{"compound": "ordered In0.5Al0.5P0.5Sb0.5(11-20) slab", "space_group": "P3m1, no. 156", "system": "8.5 Å film", "method": "hybrid DFT (HSE06)", "calculated smallest direct gap [eV]": 1.865}
{"compound": "MgZr2Sn(100) slab", "space_group": "I4/mmm, no. 139", "system": "6.5 Å film", "method": "MS1", "remark": "doubtful: it includes the strain energy of another functional's geometry", "surface energy [J/m2]": 1.40}
{"compound": "V3Al", "space_group": "Pm-3n, no. 223", "system": "Sn(Al) defect, 1 in 8", "method": "hybrid DFT (HSE06)", "substitution energy [eV]": -0.29}
{"compound": "Sc2TiGa9", "space_group": "P4/mmm, no. 123", "method": "BEEF-vdW", "density of states within about 0.4 eV of the Fermi level [states/eV per atom]": 0.411}
{"compound": "Fr2Na3Br5(010) slab", "space_group": "C2/m, no. 12", "system": "9.3 Å film", "method": "DFT (r2SCAN)", "surface energy [J/m2]": 0.21}
{"compound": "cubic MgZrF6", "system": "Lu(Zr) defect, 1 in 4", "method": "DFT-PBEsol", "substitution energy [eV]": 3.95}
{"compound": "Cu14ZnIn", "space_group": "P4/mmm", "system": "neutral H interstitial, 32-atom cell, from the pure elements", "method": "r²SCAN+SOC", "remark": "doubtful: it includes the strain energy of another functional's geometry", "formation energy [eV]": 0.35}
{"compound": "Mo2Al", "space_group": "P-3m1, no. 164", "method": "OFR2", "density of states within about 0.4 eV of the Fermi level [states/eV per atom]": 0.502}